Calculated properties

[r2SCAN+rVV10] amorphous-phase SrTiO3, reaction Ti-O + NH3 → Ti-NH2 + H-O of one molecule with one Ti-O bond, at one 1.98 Å bond picked for a low transition state and for a low product, with the attacked Ti bonded to 5 O, and the leaving O to 3 Ti and 1 Sr at angles of 96°, 107° and 156° to the bond, before the molecule comes (remark: a learned potential made the glass): atoms-in-molecules (AIM) charge on the Ti undergoing attack = 2.22 e, Bader effective charge of the departing O atom = -1.32 e